DFT results

| compound | symmetry | theory | remark | density of states within about 0.2 eV of the Fermi level [states/eV per atom] | energy relative to the Pnma structure [meV/atom] |
|---|---|---|---|---|---|
| rock-salt HgO | Fm-3m | r²SCAN+D3(BJ) | doubtful | 0.211 | 122.0 |